DFT results

Calculations on a neutral Mn-on-Li antisite defect in LiMnAs (P4/nmm, #129) (24-atom supercell, elemental reference states) with LDA (remark: doubtful: it includes the strain energy of another functional's geometry) yield a defect formation energy of 2.3 eV.
Calculations on a Cl dopant on a C site (site 2 of 5) in SiC (P3m1, #156) (1-in-20 replacement) with PBEsol+D3(BJ) (remark: doubtful) yield a net spin moment of the cell of 0.104 μB and a largest spin moment on one atom of 0.006 μB.
Calculations on SrCrNiP<sub>2</sub> (F222, #22) with PBEsol+DMFT yield a calculated band gap of 0.0 eV.
Calculations on ordered CsNa<sub>0.5</sub>Li<sub>0.5</sub>Te<sub>0.25</sub>Se<sub>0.75</sub> (Fmm2, #42) with PBEsol yield a mean electronic relative permittivity of 4.438 and a long-wavelength refractive index (mean over directions) of 2.107.
With SevenNet-0 (machine-learned potential), we obtain for Mo<sub>3</sub>B<sub>4</sub> (Immm, #71) an energy of formation of -0.5 eV per atom.
Calculations on a W dopant on a Ti site (14-fold site) in Ti<sub>3</sub>NbMn<sub>4</sub> (Pmmm, #47) (1-in-12 replacement) with r2SCAN yield a substitution energy of -0.2 eV.
With PBEsol+DMFT, we obtain for CsNiBr3 (P63/mmc) a largest lasting moment of a d shell in the paramagnet of 1.877 μB and a largest instantaneous moment of a d shell of 1.910 μB.
Calculations on a neutral missing Se atom (next to 1 Sn and 2 Ta) in TaSn<sub>2</sub>S<sub>4</sub>Se<sub>2</sub> (P1, #1) (36 atoms/cell) with HSE06+D3(BJ) yield a density of states within about 0.4 eV of the Fermi level of 0.156 states/eV per atom.
Calculations on CsHfTe<sub>2</sub> (R3m, #160) with PBEsol yield a density of states within about 0.4 eV of the Fermi level of 0.454 states/eV per atom.
With HSE06, we obtain for a neutral Al-on-La antisite defect in MgLaCoAl<sub>2</sub> (P4/mmm, #123) (30 atoms/cell) a density of states within about 0.4 eV of the Fermi level of 0.400 states/eV per atom.
With PBEsol, we obtain for an Ir dopant on a Pd site in B2 PdCu (Pm-3m, #221) (1-in-16 replacement) (remark: doubtful: the average over energy may be far from the value at the Fermi level itself, and can even change the other way) a density of states within about 0.4 eV of the Fermi level of 1.094 states/eV per atom.
With SG4, we obtain for the (100) surface of AgCd2AlO4 (I-42m) (12.6 Å film) an electron affinity of 6.2 eV.
Calculations on a Cl dopant on a S site (site 3 of 3) in La<sub>3</sub>TiAlS<sub>7</sub> (P6<sub>3</sub>, #173) (1-in-14 replacement) with HSE06 yield a spin polarisation near the Fermi level of 2.11 %, a net spin moment of the cell of 5 μB and a largest spin moment on one atom of 1.620 μB.
Calculations on a neutral missing Hf atom in HfRh<sub>3</sub>B (Pm-3m, #221) (35 atoms/cell) with SCAN+rVV10 (remark: doubtful: the moment doesn't fit the electron count, so bands are partly filled on this k-mesh) yield a calculated gap between filled and empty levels of 0.000 eV.
With PBEsol, we obtain for BeAg2SnS4 (I-4, no. 82) an energy of formation of -0.5 eV per atom.
With PBEsol, we obtain for Nb<sub>2</sub>Pt (I4/mcm, #140) a lowest optical phonon at the zone centre (negative if imaginary) of 87.49 cm⁻¹.